threefold-coordinated N with a dangling bond (bonded to three Ga) near Si3N4/GaN interfaces on polar GaN faces, 0.9 Å into the GaN from interface 2, the N face, (000-1), of GaN against Si3N4, total charge 0, reaction: N• + H2 → N-H + H by LC-ωPBE (remark: one path at one site in one model; the released atom ends up bonded, not free; the start is hardly a minimum; not checked against measurements) -> initial-state energy, EIS, with the lone neutral dangling bond and H2 in the gas phase as the energy zero 0.77 eV
F-terminated bixbyite In2O3(111) (3.4 F nm⁻²), reaction In(acac)2* + F* + Sn(acac)2(g) → In(acac)3* + SnF(acac)(g) at a top In atom (originally bonded to 3 O and 3 F), periodic surface cell, 1.78 nm² in area by HSE06-D3(BJ)//r2SCAN+rVV10 (remark: not checked against measurements; a state may be metastable) -> ΔE of ligand uptake 0.27 eV
amorphous GaZnO_x (Ga/Zn = 1/5), Zn atom (bonded to 4 O; 2.49 Å from the defect) at an O vacancy holding two H (charge +2; as one H on metal and a hydroxyl; the missing O was bonded to 4 Zn; nearest metals Zn at 2.1 Å, Zn at 2.2 Å, Zn at 2.3 Å, Zn at 2.8 Å and Zn at 3.7 Å) by r2SCAN meta-GGA (remark: such values missed their lab check; a learned potential made the glass) -> ⁶⁷Zn quadrupolar coupling constant C_Q -15.4 MHz, EFG asymmetry parameter η 0.84
PtLuP [P-6m2, hexagonal] by r2SCAN meta-GGA (remark: the lattice has imaginary phonons at 295 K in one or more functionals) -> lattice parameter along the a axis 4.069 Å, lattice constant c 3.799 Å